Calculated properties

MoSi2-type Ti2Pd [I4/mmm, no. 139] / PBEsol+DMFT / highest long-lived on-site d-electron moment in the paramagnetic (PM) phase 0.110 μB / largest instantaneous d-shell moment m_inst 1.664 μB
CaZrMn4Si4 [P4/mmm, no. 123], Sc at the Zr position (ScZr), 1 in 4 / PBEsol+DMFT / highest long-lived on-site d-electron moment in the paramagnetic (PM) phase 2.129 μB / largest instantaneous d-shell moment m_inst 2.707 μB
Ag2V2TiS6 [C2/m, no. 12], (110) face, 9.5 Å film / PBEsol+DMFT / highest long-lived on-site d-electron moment in the paramagnetic (PM) phase 0.645 μB / largest instantaneous d-shell moment m_inst 1.879 μB / quasiparticle mass enhancement factor m*/m_b 1.516
Ti3SiO8 [Cm, no. 8], neutral O vacancy defect (VO) (site 6 of 8), 36-atom cell / PBEsol+DMFT / highest long-lived on-site d-electron moment in the paramagnetic (PM) phase 0.743 μB / largest instantaneous d-shell moment m_inst 1.356 μB
NiCuC4N4, sheet / PBEsol+DMFT / highest long-lived on-site d-electron moment in the paramagnetic (PM) phase 0.666 μB / largest instantaneous d-shell moment m_inst 0.854 μB
Fe3PtNi2 [Pmma, no. 51], (100) face, 5.5 Å film / PBEsol+DMFT / highest long-lived on-site d-electron moment in the paramagnetic (PM) phase 2.814 μB / largest instantaneous d-shell moment m_inst 2.946 μB
VCrPd6 [P4/mmm, no. 123] / PBEsol+DMFT / highest long-lived on-site d-electron moment in the paramagnetic (PM) phase 4.127 μB / largest instantaneous d-shell moment m_inst 4.251 μB
beta-MoSi2 [P6222], Ca substituting for Mo, 1 in 9 / PBEsol+DMFT / highest long-lived on-site d-electron moment in the paramagnetic (PM) phase 0.086 μB / largest instantaneous d-shell moment m_inst 1.699 μB
Sr2CuP2O8 [C2/m], As substituting for P, 1 in 4 / PBEsol+DMFT (remark: not the ground state) / highest long-lived on-site d-electron moment in the paramagnetic (PM) phase 0.853 μB / largest instantaneous d-shell moment m_inst 0.936 μB
BaMnRhAs2 [I-4m2, no. 119] / PBEsol+DMFT / highest long-lived on-site d-electron moment in the paramagnetic (PM) phase 2.349 μB / largest instantaneous d-shell moment m_inst 2.912 μB
Cr3Fe [R-3m], (0001) surface, 5.6 Å film / PBEsol+DMFT / highest long-lived on-site d-electron moment in the paramagnetic (PM) phase 2.365 μB / largest instantaneous d-shell moment m_inst 3.094 μB
Ba2CuO4 [I4/mmm, no. 139], Ag at the Cu position (AgCu), 1 in 5 / PBEsol+DMFT / highest long-lived on-site d-electron moment in the paramagnetic (PM) phase 0.034 μB / largest instantaneous d-shell moment m_inst 0.880 μB
MnHfAs2O8 [I-4m2, no. 119] / PBEsol+DMFT (remark: not the ground state) / highest long-lived on-site d-electron moment in the paramagnetic (PM) phase 4.862 μB / largest instantaneous d-shell moment m_inst 4.876 μB
AgNi2VS4 [P-42m, no. 111], Sn at the vanadium position (Sn_V), 1 in 4 / PBEsol+DMFT / highest long-lived on-site d-electron moment in the paramagnetic (PM) phase 0.684 μB / largest instantaneous d-shell moment m_inst 1.762 μB
TiCo2Al2 [R3m, no. 160] / PBEsol+DMFT / highest long-lived on-site d-electron moment in the paramagnetic (PM) phase 0.381 μB / largest instantaneous d-shell moment m_inst 1.651 μB
cubic titanium trialuminide / PBEsol+DMFT / highest long-lived on-site d-electron moment in the paramagnetic (PM) phase 0.167 μB / largest instantaneous d-shell moment m_inst 1.656 μB